{"compound": "ordered GaP₀.₅As₀.₅", "space_group": "No. 156", "method": "SevenNet-0 (machine-learned potential)", "volume [Å³ per atom]": 22.2}